Computed values

RPBE + transition-state theory with r²SCAN vibrations run on Ni₂Al₃ (P3̄m1, trigonal), 0.2 at% Ni above stoichiometry (remark: the same calculation in r2SCAN missed its lab check on diffusion in compounds; leaves out a mechanism that could be faster; a lower path may exist) finished: E_a of Ni net-transport diffusivity (not tracer) at 300 °C, ⊥ c = 2.31 eV, log10 of the mass-transport (not tracer) diffusion coefficient of Ni in cm²/s at 100 °C in the basal plane = -34.0, log10 of the mass-transport (not tracer) diffusion coefficient of Ni in cm²/s at 300 °C in the basal plane = -23.1, log10 of the mass-transport (not tracer) diffusion coefficient of Ni in cm²/s at 400 °C in the basal plane = -20.1
PBEsol + transition-state theory with r²SCAN vibrations run on Al₃Ni (Pnma, orthorhombic), 0.2 at% Al above stoichiometry (remark: the same calculation in r2SCAN missed its lab check on diffusion in compounds; leaves out a mechanism that could be faster; a lower path may exist) finished: local Arrhenius slope at 300 °C, as an activation energy, of the net-transport (not tracer) diffusivity of Ni in the a direction = 2.61 eV, log10 of the mass-transport (non-tracer) diffusion coefficient of Ni along the a axis in cm²/s at 100 °C = -37.2, log10 of the mass-transport (non-tracer) diffusion coefficient of Ni along the a axis in cm²/s at 300 °C = -24.8, log10 of the mass-transport (non-tracer) diffusion coefficient of Ni along the a axis in cm²/s at 400 °C = -21.4